{"compound": "La1 Pb2 Sn1", "space_group": "P4/mmm", "method": "vdW-DF", "remark": "doubtful: it includes the strain energy of another functional's geometry", "LaSn3–LaPb3 mixing energy (Pm-3m endmembers as reference) [meV per atom]": 3.175}
{"compound": "La1 Pb1 Sn2", "space_group": "P4/mmm", "method": "revPBE", "remark": "doubtful: it includes the strain energy of another functional's geometry", "LaSn3–LaPb3 mixing energy (Pm-3m endmembers as reference) [meV per atom]": 7.060}